Compound & Space group & Case & Functional & Mean transverse strain [%] \\
\hline
Al₂AsSb & R3m & +1% uniaxial strain along [0001] & DFT-r2SCAN & -0.202 \\
Cd5Se3Te2 & R3m & +1.5% uniaxial strain along [0001] & DFT-HSE06 & -0.430 \\
CuPS3 & P42/mnm & +1.2% uniaxial strain along [001] & DFT-r2SCAN & -0.636 \\
AlN & R3m & -1.6% uniaxial strain along [0001] & DFT-r2SCAN & 0.273 \\
ferroelectric LiTaO3 & R3c & -1.5% uniaxial strain along [0001] & DFT-r2SCAN & 0.442 \\
NiPtAl₂ & P4/mmm & +0.8% uniaxial strain along [001] & DFT-r2SCAN & -0.337 \\
Co₅Al₄Ge & P4/mmm & +1% uniaxial strain along [001] & DFT-r2SCAN & -0.324 \\
ScInGaN₃ & P3m1 & -0.75% uniaxial strain along [0001] & DFT-r2SCAN & 0.143 \\
hexagonal GaS & - & -0.75% uniaxial strain along [0001] & r²SCAN+D3(BJ) & 0.052 \\
Ti₂RuZn & P4/mmm & +1% uniaxial strain along [001] & DFT-r2SCAN & -0.306 \\
Mg₃BN₃ & P6₃/mmc & +1.5% uniaxial strain along [1-100] & DFT-r2SCAN & -0.448 \\
wurtzite ZnTe & P6₃mc & -1.5% uniaxial strain along [11-20] & DFT-r2SCAN & 0.399 \\
In4Bi & P-3m1 & +0.8% uniaxial strain along [1-100] & DFT-r2SCAN & -0.322 \\
SrPd₂In & P6₃/mmc & -0.5% uniaxial strain along [11-20] & DFT-r2SCAN & 0.183 \\
Hg5Se4Te & R3m & +2.4% uniaxial strain along [0001] & DFT-r2SCAN & -0.738 \\
PtNiCuAl₃ & P3m1 & -1.2% uniaxial strain along [1-100] & DFT-r2SCAN & 0.437 \\
MgCd₃S₄ & P3m1 & +1.5% uniaxial strain along [0001] & DFT-r2SCAN & -0.480 \\
beta-TeO₃ & - & -1.6% uniaxial strain along [0001] & DFT-r2SCAN & 0.703 \\
Hg₅SSeTe₃ & R3m & -1% uniaxial strain along [0001] & DFT-r2SCAN & 0.314 \\
HgHfCl₆ & R3̄ & +3% uniaxial strain along [0001] & DFT-r2SCAN & -0.979 \\
In2GaF5 & I4mm & -1% uniaxial strain along [110] & r²SCAN+rVV10 & 0.423 \\
LaIr₂B₂N & I4/mmm & -0.8% uniaxial strain along [001] & DFT-r2SCAN & 0.279 \\
PdFeOTe & P4/nmm & -0.5% uniaxial strain along [110] & DFT-PBEsol & 0.147 \\
Sc2In2S & R-3m & -1.5% uniaxial strain along [11-20] & DFT-r2SCAN & 0.375 \\